Calculated properties

Within PBE+D3(BJ), a sheet of GeCrTe3 (space group R-3) (2 layers) is found to have an E_vac − E_VBM of 4.9 eV.
Within LDA, N substituting for O (site 3 of 6) in Ta3NbO10 (space group Amm2) (1 in 20) (remark: doubtful: it includes the strain energy of another functional's geometry) is found to have a substitutional energy of 5.0 eV.
Within GGA-PBEsol, Sr_{K} (14-fold site) in rhombohedral K3Au3Sb2 (space group R-3m) (1 out of 12) is found to have a cell parameter a of 6.141 Å, a lattice parameter c of 21.57 Å, a ⟨dNN⟩ (dopant site, 14-fold coordination) of 3.601 Å and a ΔV/V (per-atom volumes) of -0.868 %.
Te_{Se}^× (6-fold site) in a sheet of Sb4SSe2Te3 (20-atom supercell) was studied in GGA-PBEsol (remark: doubtful), where its E_vac − E_VBM equals 4.9 eV.
The (010) surface of CdZn2O3 (space group Imm2) (20.0 Å film) was studied in HSE06@PBE, where its EA equals 5.7 eV.
In the lab, InN (P63mc) shows an electron affinity of 5.8 eV. Within HSEsol, the (10-10) surface of wurtzite InN (space group P63mc) (12.4 Å film) is found to have an EA of 4.9 eV.
A neutral S vacancy in Ga4Se3S (space group P3m1) (32-atom cell, from the pure elements) was studied in LDA (remark: doubtful: it includes the strain energy of another functional's geometry), where its formation energy equals 3.4 eV.
When AgGaS2 (I-42d) is measured, the formation enthalpy is -302.8 kJ/mol (298 K, EMF). tetragonal silver thiogallate was studied in rev-vdW-DF2 (remark: doubtful: it includes the strain energy of another functional's geometry), where its ΔHf equals -0.6 eV per atom.
Nb6AlSn (space group Pm-3) was studied in r²SCAN (remark: doubtful: the cell and its end members may not have kept one structure), where its excess enthalpy over a mechanical mixture of Pm-3n Nb3Al and Pm-3n Nb3Sn equals 5.468 meV per atom.
The (100) surface of AgO4I (space group I-42m) (7.8 Å film) was studied in RPBE, where its E_vac − E_VBM equals 6.4 eV.
Within GGA-PBE, Sn_{As} (site 2 of 5) in trigonal Al6As5Sb (space group P3m1) (1 out of 20) is found to have a cell parameter a of 4.118 Å, a lattice parameter c of 20.31 Å, a ⟨dNN⟩ (dopant site, 4-fold coordination) of 2.615 Å and a ΔV/V (per-atom volumes) of 1.047 %.
Within MACE-MPA-0+D3(BJ) (machine-learned potential), rhombohedral GeCr2SiTe6 (space group R3) is found to have a mean atomic volume of 27 Å3/atom.
xenotime YPO4 (space group I41/amd) was studied in GGA-PBE (remark: doubtful: it includes the strain energy of another functional's geometry), where its ΔHf equals -3.0 eV per atom.
Within MACE-MPA-0 (machine-learned potential), a (100)-oriented surface of monoclinic IrCoGeSi (space group P21) (18.4 Å thick film) is found to have a surface formation energy of 1.4 J/m^2.
Within r²SCAN, Ag_{Hg} (site 1 of 3) in triclinic Cd3Hg3Se2Te4 (space group P1) (1 out of 6) is found to have a cell parameter a of 4.511 Å, a cell length b of 7.830 Å, a lattice parameter c of 12.02 Å, a ⟨dNN⟩ (dopant site, 4-fold coordination) of 2.741 Å and a ΔV/V (per-atom volumes) of -1.236 %.
A (010)-oriented surface of orthorhombic VCoSi (space group Pnma) (5.3 Å thick film) was studied in LDA, where its electron work function equals 5.0 eV.
When HgS (P3221) is measured, a = 4.15, c = 9.51 Å (cinnabar). Within PBE+D3(BJ), α-mercury sulfide is found to have a cell parameter a of 4.162 Å and a lattice parameter c of 9.508 Å.
A two-dimensional (2D) nanosheet of 1T-SnSSe (1-layer slab) was studied in revTPSS (remark: doubtful), where its E_vac − E_VBM equals 6.1 eV.
Within GGA-PBE, L10 PdPt (space group P4/mmm) is found to have a theoretical density of 16.26 g/cc, an average nearest-neighbor distance ⟨dNN⟩ of 2.789 Å, a mean bond length at the Pd site for 12-fold coordination of 2.792 Å and a mean bond length at the Pt site for 12-fold coordination of 2.792 Å.
Within r²SCAN, a (100)-oriented surface of orthorhombic TiFeB2 (space group Pmn21) (6.0 Å thick film) (remark: not the ground state) is found to have a DOS within ~0.2 eV of EF of 0.586 states/eV per atom, a spin polarization near EF of 2.70 % and a maximum spin magnetic moment on a single atom of 1.943 μB.
Within RPBE, v_{Sn}^× in trigonal Pb2SnS2Se (space group P3m1) (biaxial ε∥ = +1% on (0001), 24 atoms/cell) is found to have a calculated largest energy gap near the Fermi level of 0.353 eV and a calculated energy of the lowest unoccupied state relative to the highest occupied state of 0.000 eV.
A film with its surfaces parallel to the (0001) planes of tantalum digermanide (thickness of about 9 Å, with substitution of the outermost Ta by W) was studied in GGA-PBEsol (remark: doubtful: the average over energy may be far from the value at the Fermi level itself, and can even change the other way), where its DOS within ~0.2 eV of EF equals 0.605 states/eV per atom.
V_{O}^× in rutile iridium oxide (Ir-rich environment, 24 atoms per supercell) was studied in GGA-PBEsol, where its formation energy equals 2.3 eV.
The (11-20) surface of ScCu2InO4 (space group P-3m1) (6.4 Å film) was studied in MACE-MPA-0 (machine-learned potential), where its surface formation energy equals 0.9 J/m^2.